Computed values

Calculations on tetragonal Bi$_2$O$_2$Se in #139 with DFT (PBEsol) yield a theoretical VBM–CBM gap of 0.43 eV.
Calculations on rhombohedral ordered AlP$_{0.4}$As$_{0.6}$ in #160 with DFT (PBEsol) (remark: doubtful: it includes the strain energy of another functional's geometry) yield an E$_{form}$ of -0.48 eV atom⁻¹.
Calculations on trigonal InGaAlP$_3$ (indium gallium aluminum phosphide) in #156 (with the lattice vectors of InGaAlAs$_3$) with PBEsol+D3(BJ) yield a theoretical VBM–CBM gap of 0.54 eV.
With DFT (PBE), we obtain for monoclinic ordered InP$_{0.625}$As$_{0.375}$ in #6 (+1.6% axial strain in the [100] direction) a volume of 27.8 Å3/atom.
With PBE+D3(BJ), we obtain for TaW2MoSe8 in P3m1 (-2.4% biaxial strain in the (0001) plane) a lattice strain perpendicular to the (0001) planes of 0.926 %.
With DFT (r2SCAN), we obtain for orthorhombic HfWO$_5$ (hafnium tungsten oxide) in #31 (remark: doubtful: it includes the strain energy of another functional's geometry) an E$_{form}$ of -2.86 eV atom⁻¹.
Calculations on a nanosheet of ordered W$_{0.5}$Mo$_{0.5}$Se$_{1.5}$Te$_{0.5}$ (uniaxial strain ε$_{xx}$ = -1.5%, x ∥ shortest lattice vector) with DFT (PBEsol) yield a strain energy per atom of 2.815 meV per atom and a uniaxial membrane stress (negative in compression) of -1.809 N/m.
Calculations on cubic Ti-Rh-Pd-Sn compound TiRhPdSn in #216 (pressurized to 15 GPa) with DFT (PBEsol) yield a theoretical VBM–CBM gap of 0.00 eV.